DFT-r2SCAN predicts that the recoil ejection of Cl from the surface of clean Al(111) surface after addition of 10.9 Cl/nm² (outward normal impulse on an outermost chlorine atom bound to 1 surface aluminum atom, 0.83 nm² simulation cell at 0 K) has a Cl–Al internuclear separation for the bond holding it to the surface before the recoil is applied of 2.08 Å, a net Bader charge of the kicked chlorine atom prior to recoil of -0.78 e and a mean Bader charge on the bonded Al neighbors before the kick of 2.37 e.